formula  space group  system  theory  remark  result
model native oxide of W: a-WO3, 4.1 OH nm⁻²  -  reaction Ru(C6H6)(chd) → C12H13Ru* + H* (by C-H scission; Ru(C6H6)(chd) = (benzene)(1,3-cyclohexadiene)ruthenium), A = 1.46 nm², P = 10 Pa  transition-state theory on r2SCAN+rVV10  this method missed its lab check on sticking probabilities; a lower path may exist; one patch of a glass that a learned potential made; the product can fall back, so it assumes a further step that takes 1 s; with estimated vibrations  log₁₀ of the net reaction rate per surface site (s⁻¹) at 150 °C, side reactions ignored -16.6; log₁₀ of the net reaction rate per surface site (s⁻¹) at 250 °C, side reactions ignored -16.4; log₁₀ of the net reaction rate per surface site (s⁻¹) at 350 °C, side reactions ignored -16.2; log₁₀ of the net reaction rate per surface site (s⁻¹) at 450 °C, side reactions ignored -16.1
wurtzite GaN  P63mc  As on N's site next to O on N's site, charge +1, atom: As with 4 Ga at 2.25 to 2.27 Å, part of the defect  r2SCAN ΔSCF  such values missed their lab check  As 3d core-level binding energy shift relative to substitutional As on the Ga site in charge state +2 -4.61 eV; As 3d BE shift due to initial-state effects, relative to the As-on-Ga defect at q = +2 -4.68 eV; final-state component of the As 3d CLS (vs. As_Ga with q = +2) 0.07 eV
a-In-Ga-O (cation ratio In:Ga = 1:1)  -  O atom (bonded to 2 In and 1 Ga; 3.31 Å from the defect) at an O vacancy (charge +2; the missing O was bonded to 1 In and 2 Ga; nearest metals Ga at 1.7 Å, Ga at 1.8 Å, In at 2.1 Å, Ga at 3.0 Å and Ga at 3.2 Å)  LAK on r2SCAN geometries  such values missed their lab check; a learned potential made the glass  nuclear quadrupole coupling constant C_Q of ¹⁷O 5.11 MHz
ruthenium aluminide  Pm-3m  one H atom captured by the Ru monovacancy  RPBE on rescaled r2SCAN geometries  not checked against measurements  log10 of the vacancy concentration per host atom required to trap 50% of the H at 100 °C -7.9; log10 of the vacancy concentration per host atom required to trap 50% of the H at 400 °C -4.5; log10 of the vacancy concentration per host atom required to trap 50% of the H at 800 °C -3.0